Simulation summary

Formula  System  Functional  Remark  Result
the reaction HfNBr2* → HfNBr* + Br* on Hf/N-terminated HfN(100)  -  optB88-vdW//rev-vdW-DF2  this method puts whole depositions too far uphill; the program warned about an electronic state  energy change of the surface reaction, each species adsorbed on its own 0.34 eV
the reaction CH3CH(CH2)CH3* → CH3C(CH2)CH3* + H* on Al-terminated γ-TiAl(110)  -  r²SCAN+rVV10//rev-vdW-DF2  not checked against measurements; the slab's lower magnetic state isn't used  energy change of the surface reaction, each species adsorbed on its own -0.21 eV
reaction ring-C6* → chain-C6* on Si-terminated tetragonal WSi2(112)  chain-C6: a chain of bare carbon atoms, ring-C6: a ring of bare carbon atoms  optB88-vdW//rev-vdW-DF2  not checked against measurements; the surface itself rearranges; a pose that displaces a surface atom is lower  energy change of the surface reaction, each species adsorbed on its own -1.79 eV
surface reaction CH3CHCH* → CH3CCH* + H* on the Ni-terminated δ-Ni2Si(100) surface (axes b < a < c)  -  RPBE//rev-vdW-DF2  not checked against measurements  energy change of the surface reaction, each species adsorbed on its own 0.55 eV
reaction hfac* + O* → CF3C(O)CC(CF3)O* + OH* on Ir(111)  hfac: hexafluoroacetylacetonate  r²SCAN+rVV10//rev-vdW-DF2  not checked against measurements  energy change of the surface reaction, each species adsorbed on its own 0.23 eV
hydroxylated m-HfO2(001) (7.6 bridging OH nm⁻²)  reaction O-H* + (O)2Hf(NMe2)2* → (O)3Hf(NMe2)* + HNMe2 (later ligand exchange; following O-H* + Hf(NMe2)4 → O-Hf(NMe2)3* + HNMe2 and then O-H* + O-Hf(NMe2)3* → (O)2Hf(NMe2)2* + HNMe2; the grafted Hf is bonded to three O of the surface), surface cell area 1.06 nm²  ωB97M-V//r²SCAN+rVV10  not checked against measurements; may be largely strain  net reaction energy to the desorbed, separated products 0.92 eV; ΔE_rxn (adsorbed products, before desorption) -0.31 eV; E_des (product) 1.23 eV
reaction Ru(chd)(CO)3* → Ru(cyclo[CH2CHCHCHCHCH])(CO)3* + H* on Al-terminated RuAl(100)  chd: 1,3-cyclohexadiene  optB88-vdW//rev-vdW-DF2  this method puts whole depositions too far uphill; an adsorbed state has a lower form, perhaps behind a barrier  energy change of the surface reaction, each species adsorbed on its own -0.52 eV
clean Mo(110) surface  reaction [C4H9S]* + MoOCl4 → Cl* + [C4H9S]MoOCl3* at a full inhibitor layer of butanethiol (bound by BuSH → C4H9S* + ½ H2; 5.9 per nm²), 1.54 nm² surface unit cell  optB88-vdW//r²SCAN+rVV10  not checked against measurements  reaction energy from the separated reactants to the adsorbed products -1.58 eV; ΔE_rxn (separated reactants → separated products) 0.91 eV